Computed values

| crystal | space group | system | functional | lowest optical-branch frequency at the BZ center (negative for an imaginary mode) [cm⁻¹] |
|---|---|---|---|---|
| titanium mononitride | P-6m2 | in the MoN lattice | r²SCAN | 377.4 |